Langmuir–Hinshelwood step SiCl* + H* → HCl* + Si* on Si-terminated tetragonal WSi<sub>2</sub>(112)
functional: harmonic transition-state theory on r2SCAN+rVV10//rev-vdW-DF2
remark: the same calculation in rev-vdW-DF2 missed its lab check on barriers
log10 k<sub>fwd</sub> (s⁻¹ per site, unit coverages) at 200 °C: -5.5
log10 k<sub>fwd</sub> (s⁻¹ per site, unit coverages) at 300 °C: -2.1
log10 k<sub>fwd</sub> (s⁻¹ per site, unit coverages) at 400 °C: 0.2
log10 k<sub>b</sub> (s⁻¹ per site, unit coverages) at 300 °C: 9.3

surface reaction Ru(C<sub>2</sub>H<sub>5</sub>)(ads) + O(ads) → Ru(CH<sub>3</sub>CH)(ads) + OH(ads) on Ru(10-11)
functional: harmonic transition-state theory on RPBE//rev-vdW-DF2
remark: the barrier may be too low, as DFT didn't follow the whole path
log10 k<sub>fwd</sub> (s⁻¹ per site, unit coverages) at 200 °C: -3.9
log10 k<sub>fwd</sub> (s⁻¹ per site, unit coverages) at 300 °C: -1.0
log10 k<sub>fwd</sub> (s⁻¹ per site, unit coverages) at 400 °C: 1.0
log10 k<sub>b</sub> (s⁻¹ per site, unit coverages) at 300 °C: 6.6

reaction Rh(cod)* → Rh(cyclo[CH2CH2CHCHCH2CHCHCH])* + H* on Rh(111) precovered with 4.0 N per nm², 1.01 nm² cell, cod: 1,5-cyclooctadiene
functional: harmonic transition-state theory on rev-vdW-DF2
remark: this method missed its lab check on clean surfaces' barriers; the barrier may be too low, as DFT didn't follow the whole path
decadic logarithm of the forward rate coefficient in s⁻¹ at 200 °C: 3.0
decadic logarithm of the forward rate coefficient in s⁻¹ at 300 °C: 4.8
decadic logarithm of the forward rate coefficient in s⁻¹ at 400 °C: 6.0
log10 k<sub>b</sub> (s⁻¹ per site, unit coverages) at 300 °C: 8.3

dissociation of adsorbed NHNH into 2 adsorbed NH on Ir(111)
functional: harmonic transition-state theory on optB88-vdW//rev-vdW-DF2
remark: the same calculation in rev-vdW-DF2 missed its lab check on barriers
decadic logarithm of the forward rate coefficient in s⁻¹ at 200 °C: 2.2
decadic logarithm of the forward rate coefficient in s⁻¹ at 300 °C: 4.1
decadic logarithm of the forward rate coefficient in s⁻¹ at 400 °C: 5.4
log10 k<sub>b</sub> (s⁻¹ per site, unit coverages) at 300 °C: -8.9
common logarithm of the reaction probability per molecule striking the surface from the gas at 300 °C: 0.0

reaction MoF* → Mo* + F* on Mo(110) precovered with 10.7 F per nm², A = 1.12 nm²
functional: harmonic transition-state theory on RPBE//rev-vdW-DF2
remark: the layer rearranges into a higher form than its reference, and a lower one may exist; the layer has a lower arrangement that the search missed; the saddle has no imaginary mode on a rigid slab
decadic logarithm of the forward rate coefficient in s⁻¹ at 200 °C: 4.4
decadic logarithm of the forward rate coefficient in s⁻¹ at 300 °C: 5.7
decadic logarithm of the forward rate coefficient in s⁻¹ at 400 °C: 6.6
log10 k<sub>b</sub> (s⁻¹ per site, unit coverages) at 300 °C: 8.9

*Ta(CH<sub>3</sub>O)<sub>2</sub>N + *H → *Ta(CH<sub>3</sub>O)N + *CH<sub>3</sub>OH step over N-terminated ε-phase TaN(10-11)
functional: harmonic transition-state theory on rev-vdW-DF2
remark: this method missed its lab check on barriers; the saddle is only one stage's, and another may be higher; DFT didn't follow the whole path
log10 k<sub>fwd</sub> (s⁻¹ per site, unit coverages) at 200 °C: -11.6
log10 k<sub>fwd</sub> (s⁻¹ per site, unit coverages) at 300 °C: -7.1
log10 k<sub>fwd</sub> (s⁻¹ per site, unit coverages) at 400 °C: -4.0
log10 k<sub>b</sub> (s⁻¹ per site, unit coverages) at 300 °C: 9.3

elementary step CO* → C* + O* on RhAl(110) (Al/Rh-terminated)
functional: harmonic transition-state theory on rev-vdW-DF2
remark: this method missed its lab check on barriers
decadic logarithm of the forward rate coefficient in s⁻¹ at 200 °C: -16.0
decadic logarithm of the forward rate coefficient in s⁻¹ at 300 °C: -11.1
decadic logarithm of the forward rate coefficient in s⁻¹ at 400 °C: -7.7
log10 k<sub>b</sub> (s⁻¹ per site, unit coverages) at 300 °C: 1.9
common logarithm of the reaction probability per molecule striking the surface from the gas at 300 °C: -10.8

Cu(C<sub>2</sub>H<sub>4</sub>)(ads) → Cu(ads) + C<sub>2</sub>H<sub>4</sub>(ads) on Cu(111)
functional: harmonic transition-state theory on RPBE//rev-vdW-DF2
decadic logarithm of the forward rate coefficient in s⁻¹ at 200 °C: 3.5
decadic logarithm of the forward rate coefficient in s⁻¹ at 300 °C: 5.2
decadic logarithm of the forward rate coefficient in s⁻¹ at 400 °C: 6.3
log10 k<sub>b</sub> (s⁻¹ per site, unit coverages) at 300 °C: 13.1